Calculated properties

orthorhombic Cl2F2K2Pd in Cmmm, orthorhombic by DFT (r2SCAN) => net magnetic moment μ 0.00 μB/atom